Simulation summary

- YLu2Au3 (P4/mmm): DFT-HSE06 theoretical band gap 0.00 eV
- TiSOCl6 (P-1, #2), P = 1 GPa: DFT (LDA) theoretical band gap 2.15 eV
- Ti2Pd2GaSb (Fdd2, #43): DFT-HSE06 theoretical band gap 0.85 eV
- In3Al3P2As4 (P3m1, #156), -0.75% biaxial strain parallel to (0001): DFT-r2SCAN theoretical band gap 1.06 eV
- Y2Mn2Ga2Ge (C2/m, #12): DFT-HSE06 theoretical band gap 0.00 eV
- Sc2Ni2Ge3 (Cmcm, #63), -1.5% biaxial (001) strain at constant perpendicular cell length: DFT-HSE06 theoretical band gap 0.00 eV
- Hf2TiNiSi4 (Pmm2, #25): DFT-HSE06 theoretical band gap 0.00 eV
- TiMo3W2PtCu (Pm): DFT-PBEsol theoretical band gap 0.00 eV